First-principles data

According to DFT-r2SCAN, YCuAl (space group P-62m) has a formation energy of -0.5 eV/atom. According to r²SCAN+U, Ni34Mn3O40 (space group I4/mmm, No. 139) has a formation energy of -1.3 eV/atom. At the DFT-PBEsol level, Y2Ni4AlSi3 (space group P-4m2, No. 115) shows a formation energy of -0.9 eV/atom. According to DFT-r2SCAN, RbAgPS3 (space group P21/c, No. 14) has a formation energy of -0.7 eV/atom. At the DFT-r2SCAN level, TiPt4Zn3 (space group Pmma, No. 51) shows a formation energy of -0.8 eV/atom. At the r²SCAN+U level, BiFeO4 (space group I41md, No. 109) shows a formation energy of -1.3 eV/atom. According to r²SCAN+rVV10, Bi3Te2Se2 (space group R-3m, No. 166) has a formation energy of -0.3 eV/atom. At the DFT-r2SCAN level, ordered CdSe0.2S0.8 (space group R3m, No. 160) shows a formation energy of -0.8 eV/atom. According to r²SCAN+rVV10, ZrO2 (space group P42/nmc, No. 137) has a formation energy of -3.8 eV/atom. Experiment gives ZrO2 (baddeleyite, P21/c) a formation enthalpy of -1097.5 kJ/mol (298.15 K). According to r²SCAN+U, CaVSi2O6 (space group C2/c, No. 15) has a formation energy of -3.1 eV/atom. At the DFT-r2SCAN level, Ti2MoIr (space group Fm-3m, No. 225) shows a formation energy of -0.7 eV/atom. According to r²SCAN+rVV10, Ba3Sr3As2N2 (space group P63/mmc) has a formation energy of -1.1 eV/atom. At the DFT-r2SCAN level, YZr5O12 (space group P1, No. 1) shows a formation energy of -3.6 eV/atom. According to r²SCANh, SnWO4 (space group Pnna, No. 52) has a formation energy of -2.0 eV/atom. When SnWO4 (phase not stated) is measured, the formation enthalpy is -1163 kJ/mol (298 K). According to r²SCAN+rVV10, Ho4MgS7 (space group C2/m) has a formation energy of -2.3 eV/atom. According to r²SCAN+rVV10, NaCl-type ZrSe has a formation energy of -1.2 eV/atom. At the DFT-r2SCAN level, CaBr4 (space group C2/m, No. 12) shows a formation energy of -1.4 eV/atom. According to DFT-r2SCAN, Mn2Pd5Zn (space group Cmmm, No. 65) has a formation energy of -0.5 eV/atom. According to DFT-r2SCAN, BaY2S4 (space group Pnma) has a formation energy of -2.5 eV/atom. At the DFT-r2SCAN level, YZrB4 (space group P6/mmm) shows a formation energy of -0.9 eV/atom. At the DFT-r2SCAN level, A15 Nb3Si shows a formation energy of -0.4 eV/atom. According to r²SCAN+U, CuNi2TeO6 (space group P1, No. 1) has a formation energy of -1.1 eV/atom. According to r²SCAN+U, Na3NiO3 (space group P-1, No. 2) has a formation energy of -1.4 eV/atom. According to r²SCAN+U, YCrO3 (space group Pnma, No. 62) has a formation energy of -3.2 eV/atom. According to DFT-r2SCAN, YRh3Si2 (space group Imma) has a formation energy of -1.1 eV/atom. At the r²SCAN+U level, Co2FeO4 (space group Imma) shows a formation energy of -1.4 eV/atom. According to r²SCAN+rVV10, ordered MgTe0.25Se0.75 (space group P-43m, No. 215) has a formation energy of -1.3 eV/atom. According to DFT-r2SCAN, ordered Zr0.2Ti0.8C (space group R-3m, No. 166) (NSP calculation) has a formation energy of -0.9 eV/atom. At the optB86b-vdW level, LiSbO3 (space group R-3) shows a formation energy of -1.8 eV/atom. According to r²SCAN+rVV10, Sr4Mo3O10 (space group I4/mmm, No. 139) has a formation energy of -2.7 eV/atom. According to DFT-r2SCAN, hexagonal WC (space group P-6m2, No. 187) has a formation energy of -0.2 eV/atom. Measurements on it find a formation enthalpy of -9.1 kcal/mol (hexagonal). According to r²SCAN+rVV10, CuMg2AlSe4 (space group Pmn21) has a formation energy of -1.1 eV/atom.